{"compound": "La2BiTe", "space_group": "Cmme", "system": "+0.75% biaxial strain in the (001) plane", "method": "HSE06 hybrid DFT", "calculated energy gap [eV]": 0.00}
{"compound": "CaAl2As2", "space_group": "R-3m", "system": "+3.6% shear strain between [1-100] and [11-20]", "method": "CAM-B3LYP", "calculated energy gap [eV]": 3.24}
{"compound": "Pt4Se", "space_group": "P-421c", "method": "HSE06 hybrid DFT", "calculated energy gap [eV]": 0.00}
{"compound": "KAgGe2H6", "space_group": "Pm", "method": "HSE06 hybrid DFT", "calculated energy gap [eV]": 2.67}
{"compound": "FeTi2Ga2", "space_group": "P4/mbm", "system": "-3% biaxial strain in the (001) plane", "method": "PBEsol+DMFT", "calculated energy gap [eV]": 0.00}
{"compound": "hexagonal Laves phase Mn2Co3Ge", "space_group": "P63/mmc", "method": "r2SCAN+rVV10", "calculated energy gap [eV]": 0.00}
{"compound": "MgCuGaTe3", "space_group": "Cm", "system": "on the lattice of MgCuInTe3", "method": "B1WC", "calculated energy gap [eV]": 1.07}
{"compound": "ZnCdHg4S2Se4", "space_group": "Cm", "method": "HSE06 hybrid DFT", "calculated energy gap [eV]": 0.70}
{"compound": "NbCrN", "space_group": "P4/nmm", "system": "+1.6% biaxial strain in the (100) plane, other dimensions held", "method": "DFT (PBEsol)", "calculated energy gap [eV]": 0.00}
{"compound": "RhLi7", "space_group": "Fm-3m", "system": "+3.38% shear strain between [001] and [110]", "method": "DFT (PBEsol)", "calculated energy gap [eV]": 0.00}
{"compound": "aluminum niobate", "space_group": "Cmcm", "system": "on the lattice of AlVO4", "method": "QSGW", "calculated energy gap [eV]": 6.78}
{"compound": "GaAl3BN5", "space_group": "R3m", "method": "HSEsol", "calculated energy gap [eV]": 3.67}